Computed values

Within HISS, Si on N's site next to interstitial H in β-Si3N4 in P63/m (on the N site with 3 Si neighbours at a mean 1.74 Å, net spin 0 μB at charge 0 and 1 μB at charge -1) (remark: one charge is never the lowest (negative U); such values missed their lab check) is found to have an optical ionization energy (vertical) for electron detrapping from charge -1 of 2.71 eV and a photon energy of vertical emission on hole capture at charge -1, if radiative of 3.91 eV.

A surface O atom (bonded to Si, and to Hf of the adsorbate; 0.4 Å below the adsorbate-free surface's top heavy atom) beside the adsorbed product of the step O-Hf(NEtMe)3* + HCOOH → O-Hf(NEtMe)2(O2CH)* + HNEtMe (earlier: Hf(NEtMe)4 binds at O-H and loses NEtMe as HNEtMe) on (101) face of alpha-cristobalite SiO₂ carrying 4.9 hydroxyls per square nanometre as single silanols (0.61 nm⁻² coverage) was studied in r2SCAN+rVV10 (remark: the product may have lower forms), where its bond distance R(O–Si) equals 1.61 Å and its r(O_surf–Hf_ads) equals 1.96 Å.

The recoil ejection of Hf from the surface of bare amorphous HfO₂ (kick along the outward normal to the Hf atom, which has 5 Hf-O bonds to the surface and lies 1.85 Å below the highest atom, 1.19 nm² cell at 0 K, one trajectory after a recoil of 19.41 eV, the departing fragment being the kicked atoms with any ligands that hung on them, less any that have broken away) was studied in r2SCAN molecular dynamics (remark: may be off, as the trajectory didn't conserve energy well; a learned potential made the glass), where its kinetic energy of the leaving fragment in the normal direction, t = 136.15 fs equals 0.98 eV, its kinetic energy of the leaving fragment in the normal direction, t = 196.42 fs equals 0.45 eV and its kinetic energy of the leaving fragment in the normal direction, t = 253.88 fs equals 1.22 eV.

one S atom on free-standing monolayer 1H-WS2 with one S vacancy in the upper face (permeation TS) was studied in r2SCAN+rVV10 (remark: bonds of the sheet break open; the guest pulls one of the sheet's atoms from its place; changing places with one of the sheet's atoms may be far easier), where its maximum guest harmonic frequency in the rigid-sheet approximation equals 542 cm-1, its ω_harm of the guest (2nd highest mode, fixed sheet) equals 469 cm-1 and its 3rd-highest guest vibrational wavenumber in the frozen-sheet harmonic approximation, imaginary as negative equals -175 cm-1.